Calculated properties

When an oxygen–zirconium divacancy (V_O–V_Zr) in monoclinic ZrO2 (charge -1, spin 1/2, on the O site with 3 Zr at a mean 2.09 Å, about C1 symmetry, nucleus: Zr with 7 O at 2.06 to 2.26 Å, 2.22 Å from the atom with the most spin) is calculated with r²SCAN on HSE06 geometries (remark: this charge is never the stable one), the e²qQ/h (⁹¹Zr) is -26.3 MHz and the net spin within the atom's Voronoi cell is -0.014 electrons.